Calculated properties

Crystal & Space group & System & Method & Remark & Result \\
\hline
surface reaction HCl(a) → Cl(a) + H(a) over Si-terminated NbSi$_{2}$(10$\bar{1}$2) precovered by Cl at 9.1 per nm² & - & 1.53 nm² surface supercell & harmonic transition-state theory on rev-vdW-DF2 & this method missed its lab check on clean surfaces' barriers; the layer has a lower arrangement that the search missed; the surface itself rearranges; counts from the reactant's rearranged layer; the search may have missed a lower arrangement of the layer; may include a further rebuilding of the surface & common logarithm of the reaction probability per surface collision from the gas phase at 300 °C, layer blocking not included -8.6 \\
hafnium mononitride & Fm$\bar{3}$m, no. 225 & Os diffusion via vacancies, N-site substitutional–vacancy pair, vacancy also on the N site & PBEsol on r2SCAN geometries & the same calculation in r2SCAN missed its lab check & activation energy for diffusion with a frozen-in vacancy concentration 3.16 eV \\
tetragonal (P42/nmc) HfO$_{2}$ co-doped with 3.12 at.% Ca and 3.12 at.% W (cation basis) & - & zero pressure, one Hf$_{30}$CaWO$_{64}$ SQS & r2SCAN+rVV10 & not checked against measurements; the tetragonal cell is distorted, and is tetragonal only on average & VRH bulk modulus 200 GPa; isotropic aggregate shear modulus, (G$_{V}$ + G$_{R}$)/2 57 GPa \\
clean monoclinic ZrO$_{2}$(001) surface & - & surface Zr atom (bonded to 6 O, and to S of the adsorbate; 1.1 Å below the adsorbate-free surface's top heavy atom) beside reacted EtSH (split into C2H5S (on Zr) and H (on O)), coverage 0.93 × 10¹⁴ cm⁻² & r2SCAN ΔSCF on r2SCAN+rVV10 geometries & its lab check passed, but had no case like this; the surface is metastable, as it has a lower form; its calibration, in a metal, may not carry over; other products may be lower; less sure for a transition metal in a compound & Zr 3d5/2 BE (vs. E$_{vac}$ of the adsorbate-free surface, one-point calibration to experiment) 187.36 eV \\
non-crystalline Ga-Zn oxide of metal composition Ga:Zn = 1:1 & - & Ga atom (bonded to 4 O; 4.00 Å from the defect) at an O vacancy with one H 2.8 Å away (charge -1; as H on metal; the missing O was bonded to 2 Ga and 1 Zn; the metals nearest to the vacant site are Ga at 1.5 Å, Zn at 1.9 Å, Ga at 2.1 Å, Zn at 3.3 Å and Ga at 3.4 Å) & HSE06 on r2SCAN geometries & such values missed their lab check; a learned potential made the glass; metals trap two of the electrons & ⁷¹Ga C_Q -10.4 MHz \\
rutile stannic oxide & P4$_{2}$/mnm, no. 136 & Ta$_{Sn}$–Zn$_{Sn}$, charge 0, spin 1/2, about Cs symmetry, nucleus: Sn with 6 O at 2.01 to 2.08 Å, 4.7 Å from the atom with the most spin & HSE06 & - & net spin within the atom's Voronoi cell 0.000 electrons \\
first intermediate in the aqueous cleavage of the Si-Ge bond of Si(GeH$_{3}$)$_{2}$(OH)-GeH$_{3}$ (a cluster model of SiGe) by HF$_{2}$⁻ with NH$_{4}$⁺ & - & 3 further explicit waters, etchant at 1 mol/L, its parts already together, associative path; at this point: adduct & B3LYP-D4/C-PCM & - & interatomic distance r(Si-Ge) for the bond to the departing group 2.583 angstrom; internuclear separation R(Si–F) of the new bond 1.795 angstrom; angle between the newly bound group and the leaving group at the reaction center 179 deg \\
BP (F-43m) with S on 3.12% of the P sites (1.3×10²¹ cm⁻³) & - & periodic array of neutral dopants, at the undoped r2SCAN lattice, no spin-orbit coupling & TASK on r2SCAN geometries & not checked against measurements & Fermi energy above the conduction band edge for jellium doping of the pure host to the same electron density 0.318 eV \\